Calculated properties

Compound	Space group	Case	Functional	Result
hexagonal Mo2WNbSe8	P-6m2, No. 187	-	r²SCAN+D3(BJ)	lattice parameter along the a axis 3.340 Å; cell parameter along the c axis 25.90 Å
hexagonal Al4P2S3	P-6m2, No. 187	-	DFT-PBE	lattice parameter along the a axis 7.533 Å; cell parameter along the c axis 3.490 Å; calculated density 2.576 g/cm3; mean nearest-neighbour (NN) spacing 2.406 Å; avg. distance from P to its 3 NNs 2.511 Å
KNa4Ba	P-6m2	-	DFT-PBEsol	lattice parameter along the a axis 7.196 Å; cell parameter along the c axis 12.02 Å; calculated density 1.654 g/cm3; mean nearest-neighbour (NN) spacing 3.790 Å; avg. distance from K to its 16 NNs 4.297 Å
hexagonal W3ZrHf2N6	P-6, No. 174	-	DFT-PBEsol	lattice parameter along the a axis 5.230 Å; cell parameter along the c axis 5.825 Å
monoclinic ordered Ge0.25Si0.75	Cm, No. 8	-	DFT (r2SCAN)	lattice parameter along the a axis 13.97 Å; length of lattice vector b 3.885 Å; cell parameter along the c axis 6.373 Å; conventional unit cell angle β 96.68 degrees
rhombohedral TaSiC2	R3m, No. 160	nitrogen-for-carbon substitution (next to 3 Si and 1 Ta), 1 out of 14	DFT-PBEsol	lattice parameter along the a axis 3.170 Å; cell parameter along the c axis 16.64 Å; ⟨dNN⟩ (dopant site, 4-fold coordination) 1.972 Å; relative change in volume per atom -0.814 %
Au3In	Pmmn	Cd substituting for In, 25% Cd	DFT (r2SCAN)	lattice parameter along the a axis 4.778 Å; length of lattice vector b 5.820 Å; cell parameter along the c axis 5.274 Å; ⟨dNN⟩ (dopant site, 12-fold coordination) 2.956 Å; relative change in volume per atom -0.544 %
NaBi3	P63/mmc	-	DFT-PBEsol	lattice parameter along the a axis 6.953 Å; cell parameter along the c axis 5.591 Å; calculated density 9.222 g/cm3; mean nearest-neighbour (NN) spacing 3.438 Å; minimum interatomic distance 3.434 Å